- Ti4SnS10 (C2/m), +3.6% biaxial strain in the (001) plane, other dimensions held: rev-vdW-DF2 (remark: doubtful: the gap is so narrow that the bands may be inverted) hole effective mass mh* harmonically averaged over directions 0.341 m₀
- AuPd2W (R-3m): DFT (r2SCAN) average volume per atom 15.7 Å³ per atom